DFT results

Task: estimate the r2SCAN result for an Al atom occupying a Fe lattice site in FeCo₃PtNi₃ (R-3m, No. 166) (substituted fraction x = 1/4).
Answer: density of electronic states g(E) within roughly 0.4 eV on either side of the Fermi level 0.858 states/eV per atom, spin polarisation in the vicinity of the Fermi level -68.61 %, total spin magnetic moment of the cell 40.35 μB and largest atomic spin magnetic moment 3.125 μB

Task: estimate the PBEsol result for ScHfN₂ (P4/mmm, No. 123).
Answer: density of electronic states g(E) within roughly 0.4 eV on either side of the Fermi level 0.218 states/eV per atom

Task: estimate the r2SCAN result for a thin (10-10)-oriented layer of Sr₆RhSb₂ (~8 Å thick, indexed on the ordered crystal's axes, outermost Sr replaced by Ca).
Answer: density of electronic states g(E) within roughly 0.2 eV on either side of the Fermi level 0.558 states/eV per atom

Task: estimate the PBEsol result for a Mn atom occupying an Ir lattice site in Mg₄IrPtSn₂ (P-6m2, No. 187) (substituted fraction x = 1/4).
Answer: density of electronic states g(E) within roughly 0.4 eV on either side of the Fermi level 0.323 states/eV per atom, spin polarisation in the vicinity of the Fermi level -28.59 % and largest atomic spin magnetic moment 2.530 μB

Task: estimate the LDA result for the (110) surface of Ba₅Ga (P4/mmm, No. 123) (thickness t = 11.7 Å).
Answer: workfunction 1.12 eV

Task: estimate the rVV10 result for a two-dimensional structure of BiInSb₂Se₆ (Cm, No. 8) (1-layer) (remark: doubtful).
Answer: ionization energy 5.67 eV

Task: estimate the PET-OMat-S (machine-learned potential) result for Be₂ZnCdSi₄P₈ (C2, No. 5).
Answer: average volume per atom 18.8 Å^3/atom

Task: estimate the r2SCAN+D3(BJ) result for Sn₂SSe₃ (Cm, No. 8).
Answer: theoretical electronic band gap 1.04 eV

Q: What does r2SCAN+SOC give for a Br atom occupying a Se lattice site (6-fold site) in Ba₃MgY₃Se₈ (R-3m, No. 166) (substituted fraction x = 1/16)?
A: The density of electronic states g(E) within roughly 0.4 eV on either side of the Fermi level is 0.245 states/eV per atom.

Task: estimate the HSE06 result for a F atom occupying a P lattice site in hexagonal molybdenum phosphide (25% F doping).
Answer: density of electronic states g(E) within roughly 0.4 eV on either side of the Fermi level 0.349 states/eV per atom

Q: What does PBEsol give for the (101) surface of SnTe₃ (P4/nmm, No. 129) (thickness t = 8.3 Å)?
A: The average distance from each atom to its closest neighbor is 2.904 Å, the film thickness t from the outermost nuclear positions is 7.535 Å and the shortest nearest-neighbor distance is 2.736 Å.

Task: estimate the rVV10 result for a neutral Cu vacancy in UCu2As2 (P-3m1) (30-atom cell).
Answer: density of electronic states g(E) within roughly 0.4 eV on either side of the Fermi level 0.789 states/eV per atom, spin polarisation in the vicinity of the Fermi level 84.70 %, total spin magnetic moment of the cell 11 μB and largest atomic spin magnetic moment 1.776 μB